Calculated properties

Sn_6 supported on non-terminated Ge(100) with a p(2×2) buckled-dimer structure, lowest heaped or upright form by r2SCAN+rVV10 (remark: may include a change of the surface itself) => smallest Sn-Sn separation within the cluster 2.81 angstrom, shortest interatomic distance to Ge in the surface 2.67 angstrom, cluster charge by Bader (QTAIM) partitioning 0.72 e, cluster net spin magnetic moment from Hirshfeld analysis 0.0 μ_B, E_adh (vs. isolated cluster at its as-adsorbed geometry, positive if bound) 8.11 eV